Calculated properties

[r²SCAN+rVV10] bare Ge(111), with adatoms and rest atoms (2×2), surface Ge atom (bonded to 4 Ge; 2.0 Å below the surface's top heavy atom; one of 9 alike) (remark: the real surface's full reconstruction is left out): lower end of the Ge–Ge bond-length range = 2.48 angstrom, d_max(Ge–Ge) = 2.51 angstrom